Relaxed structures from a DFT study of these cases:
- H2 adsorbed on Si(100)-(2×1), with one H on each dimer atom, carrying the product of Si-H* + Ru(EtCp)(dmpd) → Si-Ru(EtCp)* + Hdmpd
- the reaction Ru(EtCp)* + H2 → RuH* + EtCpH on Si(100)-(2×1), with one H on each dimer atom, carrying the product of Si-H* + Ru(EtCp)(dmpd) → Si-Ru(EtCp)* + Hdmpd

They can include metastable forms and reference structures, such as a clean host or a free molecule. Learned potentials proposed many of the starting structures, and made any amorphous part.

A slab (C7H34RuSi56), relaxed in r2SCAN+rVV10 with the first 32 atoms held:
98
Lattice="10.8715 0 0 0 10.8715 0 0 0 30" pbc="T T F"
H 0.806 0.806 6.006
H 6.239 0.804 6
H 1.912 1.912 6.006
H 7.35 1.914 6
H 3.524 3.524 6.006
H 8.957 3.522 6
H 4.63 4.63 6.006
H 10.068 4.632 6
H 0.804 6.239 6
H 6.242 6.242 6.006
H 7.348 7.348 6.006
H 1.914 7.35 6
H 3.522 8.957 6
H 8.959 8.959 6.006
H 4.632 10.068 6
H 10.066 10.066 6.006
Si 0 0 6.928
Si 5.436 0 6.928
Si 2.718 2.718 6.928
Si 8.154 2.718 6.928
Si 0 5.436 6.928
Si 5.436 5.436 6.928
Si 2.718 8.154 6.928
Si 8.154 8.154 6.928
Si 4.077 1.359 8.287
Si 9.513 1.359 8.287
Si 1.359 4.077 8.287
Si 6.795 4.077 8.287
Si 4.077 6.795 8.287
Si 9.513 6.795 8.287
Si 1.359 9.513 8.287
Si 6.795 9.513 8.287
Si 8.141 0.019 9.648
Si 5.449 2.696 9.639
Si 10.851 2.739 9.644
Si 8.177 5.418 9.638
Si 2.691 5.458 9.647
Si 5.418 8.176 9.639
Si 2.75 10.845 9.63
Si 0.013 8.138 9.661
Si 1.384 1.359 10.9
Si 4.073 4.077 10.925
Si 6.806 6.806 10.919
Si 9.539 9.552 10.961
Si 6.791 1.361 11.063
Si 9.498 4.074 11.074
Si 1.344 6.776 11.095
Si 4.08 9.51 11.07
Si 2.711 2.709 12.237
Si 5.434 5.448 12.222
Si 0.042 0.061 12.275
Si 8.156 8.174 12.25
Si 5.444 0 12.467
Si 8.125 2.725 12.459
Si 10.858 5.393 12.504
Si 2.717 8.153 12.461
Si 9.511 1.273 13.683
Si 4.018 1.429 13.709
Si 6.707 4.161 13.715
Si 4.119 6.701 13.704
Si 9.429 6.862 13.726
Si 1.326 9.598 13.718
Si 1.381 3.907 13.756
Si 6.806 9.405 13.751
Si 8.677 10.309 14.753
Si 4.891 3.251 14.915
Si 3.168 4.923 14.901
Si 7.626 5.951 14.944
Si 10.407 8.66 14.907
Si 2.321 0.424 14.991
Si 5.882 7.612 14.955
Si 0.784 2.242 15.377
Ru 9.71 1.108 16.128
H 5.234 2.899 16.327
H 2.828 5.314 16.303
H 7.998 5.566 16.342
H 10.741 8.311 16.322
H 2.831 10.808 16.312
H 6.14 0.518 16.447
H 7.502 2.952 16.401
H 5.503 7.977 16.355
H 1.44 2.899 16.574
C 8.187 2.355 16.984
H 9.9 3.764 17.315
C 6.621 0.304 17.405
H 6.802 10.098 17.431
C 7.92 1.038 17.495
C 9.463 2.79 17.475
C 9.083 0.637 18.21
C 10.032 1.713 18.214
H 4.739 0.177 18.47
C 5.688 0.71 18.549
H 5.479 1.78 18.518
H 0.127 1.711 18.694
H 9.222 10.543 18.676
H 6.134 0.48 19.518
H 7.271 3.827 19.932
H 7.793 3.325 20.098

A slab (C7H34RuSi56), relaxed in r2SCAN+rVV10 with the first 32 atoms held:
98
Lattice="10.8715 0 0 0 10.8715 0 0 0 30" pbc="T T F"
H 0.806 0.806 6.006
H 6.239 0.804 6
H 1.912 1.912 6.006
H 7.35 1.914 6
H 3.524 3.524 6.006
H 8.957 3.522 6
H 4.63 4.63 6.006
H 10.068 4.632 6
H 0.804 6.239 6
H 6.242 6.242 6.006
H 7.348 7.348 6.006
H 1.914 7.35 6
H 3.522 8.957 6
H 8.959 8.959 6.006
H 4.632 10.068 6
H 10.066 10.066 6.006
Si 0 0 6.928
Si 5.436 0 6.928
Si 2.718 2.718 6.928
Si 8.154 2.718 6.928
Si 0 5.436 6.928
Si 5.436 5.436 6.928
Si 2.718 8.154 6.928
Si 8.154 8.154 6.928
Si 4.077 1.359 8.287
Si 9.513 1.359 8.287
Si 1.359 4.077 8.287
Si 6.795 4.077 8.287
Si 4.077 6.795 8.287
Si 9.513 6.795 8.287
Si 1.359 9.513 8.287
Si 6.795 9.513 8.287
Si 8.142 0.018 9.648
Si 5.482 2.685 9.636
Si 10.852 2.728 9.647
Si 8.179 5.403 9.618
Si 2.697 5.459 9.636
Si 5.406 8.183 9.639
Si 0.024 8.153 9.654
Si 2.7 10.863 9.673
Si 4.087 4.062 10.885
Si 6.784 6.763 10.875
Si 1.276 1.331 11.005
Si 9.52 9.532 10.96
Si 6.833 1.368 11.088
Si 9.515 4.079 11.05
Si 1.371 6.81 11.07
Si 4.076 9.532 11.078
Si 2.754 2.688 12.193
Si 5.424 5.432 12.212
Si 8.182 8.071 12.169
Si 10.734 0.034 12.439
Si 0.021 5.418 12.432
Si 5.472 0 12.464
Si 8.189 2.748 12.487
Si 2.717 8.178 12.48
Si 1.514 4.034 13.63
Si 6.91 9.368 13.608
Si 4.038 1.423 13.709
Si 6.707 4.148 13.698
Si 4.17 6.747 13.699
Si 9.456 6.808 13.693
Si 1.27 9.572 13.767
Si 9.502 1.5 14.049
Si 2.261 0.494 14.93
Si 0.675 2.288 14.916
Si 4.911 3.246 14.924
Si 3.239 4.966 14.899
Si 7.656 5.913 14.917
Si 5.984 7.636 14.901
Si 10.388 8.545 14.965
Si 8.619 10.174 14.963
H 7.414 2.03 15.23
H 6.942 0.452 15.747
Ru 8.305 1.139 16.199
H 2.643 0.163 16.339
H 0.615 2.785 16.315
H 5.23 2.906 16.34
H 2.813 5.319 16.288
H 8.029 5.549 16.319
H 5.614 8.038 16.291
H 10.742 8.128 16.357
H 9.768 3.535 17.278
H 5.742 10.149 17.348
C 9.239 2.656 17.611
H 10.846 1.101 17.805
H 7.136 3.383 17.763
C 9.805 1.373 17.89
C 7.85 2.582 17.887
C 8.757 0.52 18.33
C 7.531 1.265 18.322
H 5.433 1.503 18.41
C 5.816 10.255 18.43
H 8.865 10.36 18.628
C 6.187 0.812 18.797
H 6.559 9.538 18.785
H 4.855 9.981 18.869
H 6.173 0.924 19.889

A slab (C7H32RuSi56), relaxed in r2SCAN+rVV10 with the first 32 atoms held:
96
Lattice="10.8715 0 0 0 10.8715 0 0 0 30" pbc="T T F"
H 0.806 0.806 6.006
H 6.239 0.804 6
H 1.912 1.912 6.006
H 7.35 1.914 6
H 3.524 3.524 6.006
H 8.957 3.522 6
H 4.63 4.63 6.006
H 10.068 4.632 6
H 0.804 6.239 6
H 6.242 6.242 6.006
H 7.348 7.348 6.006
H 1.914 7.35 6
H 3.522 8.957 6
H 8.959 8.959 6.006
H 4.632 10.068 6
H 10.066 10.066 6.006
Si 0 0 6.928
Si 5.436 0 6.928
Si 2.718 2.718 6.928
Si 8.154 2.718 6.928
Si 0 5.436 6.928
Si 5.436 5.436 6.928
Si 2.718 8.154 6.928
Si 8.154 8.154 6.928
Si 4.077 1.359 8.287
Si 9.513 1.359 8.287
Si 1.359 4.077 8.287
Si 6.795 4.077 8.287
Si 4.077 6.795 8.287
Si 9.513 6.795 8.287
Si 1.359 9.513 8.287
Si 6.795 9.513 8.287
Si 8.14 0.019 9.646
Si 5.48 2.686 9.638
Si 10.85 2.728 9.643
Si 8.179 5.407 9.628
Si 2.699 5.459 9.636
Si 5.411 8.177 9.638
Si 0.02 8.152 9.654
Si 2.708 10.86 9.667
Si 4.09 4.068 10.888
Si 6.788 6.774 10.895
Si 1.282 1.328 10.985
Si 9.516 9.535 10.957
Si 6.832 1.368 11.09
Si 9.511 4.067 11.055
Si 1.367 6.806 11.067
Si 4.081 9.522 11.073
Si 2.739 2.694 12.178
Si 5.435 5.426 12.223
Si 8.167 8.112 12.199
Si 10.739 0.045 12.41
Si 0.015 5.412 12.427
Si 8.191 2.728 12.506
Si 2.719 8.17 12.472
Si 5.47 10.868 12.459
Si 1.503 4.028 13.635
Si 4.017 1.414 13.677
Si 6.719 4.139 13.717
Si 4.17 6.742 13.699
Si 9.446 6.803 13.678
Si 6.898 9.406 13.673
Si 1.275 9.579 13.738
Si 9.526 1.445 14.027
Si 2.253 0.496 14.921
Si 0.662 2.283 14.918
Si 4.901 3.221 14.89
Si 3.239 4.955 14.892
Si 7.647 5.929 14.921
Si 5.965 7.645 14.916
Si 10.433 8.503 14.944
Si 8.679 10.104 15.051
Ru 8.163 1.122 16.097
H 2.643 0.158 16.324
H 0.576 2.765 16.324
H 5.176 2.83 16.297
H 2.83 5.293 16.29
H 8.038 5.597 16.325
H 5.591 8.018 16.312
H 10.816 8.078 16.325
H 9.529 3.655 16.906
H 5.345 10.646 16.862
C 8.966 2.826 17.304
H 6.901 3.619 17.345
C 7.584 2.809 17.546
H 10.538 1.25 17.676
C 9.498 1.537 17.681
C 5.404 10.615 17.953
C 7.212 1.517 18.062
C 8.413 0.752 18.194
H 5.125 1.865 18.219
H 6.11 9.826 18.217
H 4.423 10.336 18.341
C 5.846 1.095 18.505
H 8.49 10.627 18.6
H 5.84 1.062 19.601

A slab (C7H32RuSi56), relaxed in r2SCAN+rVV10 with the first 32 atoms held:
96
Lattice="10.8715 0 0 0 10.8715 0 0 0 30" pbc="T T F"
H 0.806 0.806 6.006
H 6.239 0.804 6
H 1.912 1.912 6.006
H 7.35 1.914 6
H 3.524 3.524 6.006
H 8.957 3.522 6
H 4.63 4.63 6.006
H 10.068 4.632 6
H 0.804 6.239 6
H 6.242 6.242 6.006
H 7.348 7.348 6.006
H 1.914 7.35 6
H 3.522 8.957 6
H 8.959 8.959 6.006
H 4.632 10.068 6
H 10.066 10.066 6.006
Si 0 0 6.928
Si 5.436 0 6.928
Si 2.718 2.718 6.928
Si 8.154 2.718 6.928
Si 0 5.436 6.928
Si 5.436 5.436 6.928
Si 2.718 8.154 6.928
Si 8.154 8.154 6.928
Si 4.077 1.359 8.287
Si 9.513 1.359 8.287
Si 1.359 4.077 8.287
Si 6.795 4.077 8.287
Si 4.077 6.795 8.287
Si 9.513 6.795 8.287
Si 1.359 9.513 8.287
Si 6.795 9.513 8.287
Si 8.141 0.021 9.649
Si 5.455 2.695 9.643
Si 10.85 2.736 9.644
Si 8.177 5.411 9.638
Si 2.693 5.458 9.645
Si 5.418 8.176 9.636
Si 2.746 10.846 9.631
Si 0.012 8.144 9.661
Si 1.376 1.356 10.905
Si 4.076 4.078 10.922
Si 6.804 6.803 10.912
Si 9.538 9.559 10.966
Si 6.8 1.361 11.073
Si 9.492 4.06 11.077
Si 1.346 6.782 11.086
Si 4.084 9.514 11.066
Si 2.713 2.706 12.227
Si 5.439 5.446 12.222
Si 8.158 8.166 12.239
Si 0.034 0.069 12.297
Si 5.446 0.003 12.468
Si 8.129 2.717 12.495
Si 10.852 5.395 12.477
Si 2.722 8.159 12.451
Si 4.02 1.432 13.709
Si 1.366 3.915 13.719
Si 6.703 4.163 13.729
Si 4.119 6.708 13.693
Si 9.429 6.85 13.708
Si 6.805 9.39 13.735
Si 1.334 9.595 13.718
Si 9.506 1.256 13.753
Si 8.669 10.266 14.78
Si 4.864 3.277 14.904
Si 3.141 4.937 14.871
Si 7.632 5.949 14.948
Si 10.418 8.635 14.89
Si 2.32 0.435 14.984
Si 5.884 7.608 14.954
Si 0.782 2.255 15.337
Ru 9.96 0.823 16.201
H 6.292 0.199 16.324
H 5.153 2.982 16.333
H 2.796 5.323 16.274
H 8.014 5.569 16.345
H 5.51 7.993 16.35
H 10.745 8.244 16.297
H 2.808 10.838 16.32
H 1.426 2.962 16.509
H 7.045 2.496 17.02
C 6.111 0.569 17.337
H 5.092 0.955 17.372
C 7.109 1.652 17.711
C 8.528 1.205 17.785
C 9.669 2.083 17.902
H 9.63 3.161 17.856
H 8.413 9.84 17.942
H 6.166 10.59 18.019
C 9.009 10.738 17.974
C 10.825 1.282 18.172
C 10.414 10.793 18.181
H 0.961 1.638 18.314
H 0.196 9.941 18.289
H 6.849 2.059 18.699

A slab (C7H32RuSi56), relaxed in r2SCAN+rVV10 with the first 32 atoms held:
96
Lattice="10.8715 0 0 0 10.8715 0 0 0 30" pbc="T T F"
H 0.806 0.806 6.006
H 6.239 0.804 6
H 1.912 1.912 6.006
H 7.35 1.914 6
H 3.524 3.524 6.006
H 8.957 3.522 6
H 4.63 4.63 6.006
H 10.068 4.632 6
H 0.804 6.239 6
H 6.242 6.242 6.006
H 7.348 7.348 6.006
H 1.914 7.35 6
H 3.522 8.957 6
H 8.959 8.959 6.006
H 4.632 10.068 6
H 10.066 10.066 6.006
Si 0 0 6.928
Si 5.436 0 6.928
Si 2.718 2.718 6.928
Si 8.154 2.718 6.928
Si 0 5.436 6.928
Si 5.436 5.436 6.928
Si 2.718 8.154 6.928
Si 8.154 8.154 6.928
Si 4.077 1.359 8.287
Si 9.513 1.359 8.287
Si 1.359 4.077 8.287
Si 6.795 4.077 8.287
Si 4.077 6.795 8.287
Si 9.513 6.795 8.287
Si 1.359 9.513 8.287
Si 6.795 9.513 8.287
Si 8.14 0.024 9.649
Si 5.455 2.697 9.643
Si 10.849 2.735 9.64
Si 8.174 5.413 9.643
Si 2.695 5.462 9.646
Si 5.413 8.175 9.639
Si 2.75 10.842 9.631
Si 0.013 8.142 9.656
Si 1.386 1.364 10.896
Si 4.079 4.082 10.922
Si 6.8 6.806 10.918
Si 9.532 9.549 10.955
Si 6.793 1.356 11.078
Si 9.501 4.061 11.076
Si 1.35 6.791 11.087
Si 4.078 9.509 11.076
Si 2.714 2.715 12.225
Si 5.441 5.443 12.231
Si 8.141 8.184 12.241
Si 0.068 0.033 12.262
Si 8.13 2.72 12.49
Si 10.862 5.402 12.468
Si 2.713 8.162 12.477
Si 5.436 10.87 12.475
Si 9.516 1.195 13.679
Si 4.005 1.431 13.703
Si 1.373 3.928 13.718
Si 6.709 4.159 13.743
Si 4.122 6.7 13.709
Si 9.424 6.849 13.675
Si 6.816 9.424 13.756
Si 1.316 9.603 13.759
Si 8.667 10.299 14.846
Si 4.886 3.239 14.914
Si 3.161 4.916 14.895
Si 7.641 5.965 14.929
Si 5.892 7.621 14.947
Si 10.362 8.622 14.875
Si 2.271 0.505 14.983
Si 0.679 2.294 15.319
Ru 9.549 1.259 16.201
H 2.752 0.049 16.329
H 5.207 2.854 16.318
H 2.808 5.304 16.295
H 8.064 5.63 16.323
H 10.719 8.19 16.264
H 5.525 7.979 16.353
H 1.321 3.004 16.494
H 7.341 3.891 17.421
H 6.39 1.54 17.608
H 10.723 9.896 17.574
H 8.029 10.122 17.802
C 10.17 10.804 17.754
C 8.748 0.051 17.884
C 10.742 1.224 18.015
H 0.924 1.447 18.031
C 8.439 1.418 18.125
C 9.684 2.14 18.227
C 7.067 1.959 18.358
H 9.785 3.198 18.41
C 6.983 3.476 18.364
H 5.952 3.804 18.497
H 7.578 3.905 19.173
H 6.724 1.564 19.323

A slab (H24RuSi56), relaxed in r2SCAN+rVV10 with the first 32 atoms held:
81
Lattice="10.8715 0 0 0 10.8715 0 0 0 30" pbc="T T F"
H 0.806 0.806 6.006
H 6.239 0.804 6
H 1.912 1.912 6.006
H 7.35 1.914 6
H 3.524 3.524 6.006
H 8.957 3.522 6
H 4.63 4.63 6.006
H 10.068 4.632 6
H 0.804 6.239 6
H 6.242 6.242 6.006
H 7.348 7.348 6.006
H 1.914 7.35 6
H 3.522 8.957 6
H 8.959 8.959 6.006
H 4.632 10.068 6
H 10.066 10.066 6.006
Si 0 0 6.928
Si 5.436 0 6.928
Si 2.718 2.718 6.928
Si 8.154 2.718 6.928
Si 0 5.436 6.928
Si 5.436 5.436 6.928
Si 2.718 8.154 6.928
Si 8.154 8.154 6.928
Si 4.077 1.359 8.287
Si 9.513 1.359 8.287
Si 1.359 4.077 8.287
Si 6.795 4.077 8.287
Si 4.077 6.795 8.287
Si 9.513 6.795 8.287
Si 1.359 9.513 8.287
Si 6.795 9.513 8.287
Si 8.142 0.019 9.645
Si 5.451 2.693 9.635
Si 10.854 2.737 9.643
Si 8.173 5.423 9.64
Si 2.692 5.46 9.645
Si 5.415 8.175 9.644
Si 2.75 10.84 9.639
Si 0.014 8.141 9.658
Si 1.377 1.354 10.907
Si 4.08 4.081 10.916
Si 6.803 6.809 10.928
Si 9.529 9.543 10.959
Si 6.79 1.354 11.057
Si 9.505 4.08 11.064
Si 1.349 6.788 11.088
Si 4.078 9.502 11.086
Si 2.733 2.701 12.225
Si 5.437 5.439 12.231
Si 0.043 0.039 12.279
Si 8.155 8.174 12.261
Si 8.127 2.735 12.438
Si 10.848 5.427 12.486
Si 2.711 8.142 12.488
Si 5.463 10.851 12.471
Si 9.432 1.216 13.673
Si 4.053 1.426 13.697
Si 1.4 3.952 13.705
Si 6.723 4.157 13.717
Si 4.115 6.675 13.723
Si 9.433 6.873 13.739
Si 1.301 9.578 13.749
Si 6.832 9.406 13.773
Si 4.948 3.211 14.938
Si 3.2 4.867 14.941
Si 2.345 0.438 14.955
Si 0.632 2.121 14.979
Si 7.639 5.939 14.953
Si 5.892 7.6 14.957
Si 10.357 8.67 14.952
Si 8.616 10.351 14.954
H 8.822 2.592 15.743
Ru 9.719 1.345 16.004
H 2.741 0.064 16.345
H 5.32 2.827 16.332
H 2.827 5.254 16.334
H 8.012 5.553 16.346
H 10.75 8.269 16.337
H 5.515 7.969 16.354
H 0.063 2.488 16.577
